Compound & Space group & System & Method & Remark & Result \\
\hline
alpha-quartz silicon(IV) oxide & - & Zr incorporated on the Si sublattice, charge -1, spin 1/2, about C2 symmetry, nucleus: O with 2 Si at 1.61 to 1.63 Å, 3.42 Å from the atom with the most spin, mean of 2 alike & r2SCAN on HSE06 geometries & a lower, rearranged state exists; in a test radical the isotropic part was over 25% off the all-electron value & a$_{iso}$(¹⁷O) -7.46 MHz; electron–nuclear dipolar coupling constant T for ¹⁷O (A∥ = A$_{iso}$ + 2T) -0.48 MHz \\
monoclinic HfO2 & P21/c & N on O's site next to a vacancy of O, charge 0, spin 1/2, on the O site with 4 Hf at a mean 2.20 Å and the O site with 3 Hf at a mean 2.08 Å, about C1 symmetry, nucleus: O with 4 Hf at 2.15 to 2.28 Å, 6.05 Å from the atom with the most spin & HSE & - & a$_{iso}$(¹⁷O) -9.48 MHz; electron–nuclear dipolar coupling constant T for ¹⁷O (A∥ = A$_{iso}$ + 2T) -1.03 MHz; ¹⁷O C$_Q$ -0.98 MHz; asymmetry parameter η 0.50; ∫(ρ↑ − ρ↓) dV over the atom's Voronoi cell 0.007 electrons; integrated s spin density inside the atomic PAW sphere 0.001 electrons \\